DFT results

the study of doping limits (r²SCAN, against HSE06's band edges) predicts that CdGeN2 (space group Pna21) has an n-type dopability limit below the conduction-band minimum (CBM) of -1.14 eV, a p-type doping limit relative to the valence band maximum of 1.43 eV and a lower of the n-type and p-type doping limits of -1.14 eV.

the study of doping limits (r²SCAN+rVV10, against HSE06's band edges) gives Rb2Se3 (space group Cmc21) an n-type dopability limit below the conduction-band minimum (CBM) of -0.31 eV and a p-type doping limit relative to the valence band maximum of -0.54 eV.

the study of doping limits (r²SCAN, against HSE06's band edges) gives PrScS3 (space group Pnma) an n-type dopability limit below the conduction-band minimum (CBM) of -0.02 eV.

the study of doping limits (r²SCAN, against HSE06's band edges) gives BaTe2O6 (space group Cmcm, no. 63) an n-type dopability limit below the conduction-band minimum (CBM) of 0.71 eV and a p-type doping limit relative to the valence band maximum of 1.02 eV.

the study of doping limits (r²SCAN, against HSE06's band edges) gives Cu2CdSnTe3S (space group Cm, no. 8) an n-type dopability limit below the conduction-band minimum (CBM) of 0.17 eV and a p-type doping limit relative to the valence band maximum of 0.03 eV.

the study of doping limits (r²SCAN+rVV10, against HSE06's band edges) gives Cu2InGaTe2Se2 (space group C2, no. 5) an n-type dopability limit below the conduction-band minimum (CBM) of 0.37 eV and a p-type doping limit relative to the valence band maximum of -0.30 eV.

the study of doping limits (r²SCAN, against HSE06's band edges) predicts that B3 beryllium telluride has an n-type dopability limit below the conduction-band minimum (CBM) of 0.62 eV, a p-type doping limit relative to the valence band maximum of -0.97 eV and a lower of the n-type and p-type doping limits of -0.97 eV.

the study of doping limits (r²SCAN, against HSE06's band edges) predicts that tetragonal perovskite strontium hafnate has an n-type dopability limit below the conduction-band minimum (CBM) of 0.12 eV and a p-type doping limit relative to the valence band maximum of 0.95 eV.

the study of doping limits (r²SCAN+rVV10, against HSE06's band edges) predicts that antimonselite (antimony selenide) has an n-type dopability limit below the conduction-band minimum (CBM) of 0.33 eV and a p-type doping limit relative to the valence band maximum of 0.09 eV.

the study of doping limits (r²SCAN+rVV10, against HSE06's band edges) gives Bi2GeS4 (space group R3m) an n-type dopability limit below the conduction-band minimum (CBM) of 0.32 eV and a p-type doping limit relative to the valence band maximum of 0.76 eV.

the study of doping limits (r²SCAN+rVV10, against HSE06's band edges) predicts that GST124 (GeSb2Te4) (space group R3m, no. 160) has an n-type dopability limit below the conduction-band minimum (CBM) of 0.62 eV and a p-type doping limit relative to the valence band maximum of -0.13 eV.

the study of doping limits (r²SCAN, against HSE06's band edges) gives TlY(BO3)2 (space group R-3, no. 148) an n-type dopability limit below the conduction-band minimum (CBM) of 0.79 eV.

the study of doping limits (r²SCAN, against HSE06's band edges) predicts that SrGeSe2 (space group P21/c) has an n-type dopability limit below the conduction-band minimum (CBM) of 0.68 eV.

the study of doping limits (r²SCAN, against HSE06's band edges) gives Bi3In5S12 (space group P-1, no. 2) an n-type dopability limit below the conduction-band minimum (CBM) of 0.38 eV, a p-type doping limit relative to the valence band maximum of 0.97 eV and a higher of the two doping limits, each measured into the gap from its band edge of 0.97 eV.

the study of doping limits (r²SCAN, against HSE06's band edges) predicts that Cu2SiTeS2 (space group Cmc2_1, no. 36) has an n-type dopability limit below the conduction-band minimum (CBM) of 0.76 eV, a p-type doping limit relative to the valence band maximum of -0.54 eV and a lower of the n-type and p-type doping limits of -0.54 eV.

the study of doping limits (r²SCAN, against HSE06's band edges) predicts that DyAgTe2 (space group P-421m) has an n-type dopability limit below the conduction-band minimum (CBM) of 0.598 eV and a p-type doping limit relative to the valence band maximum of -0.15 eV.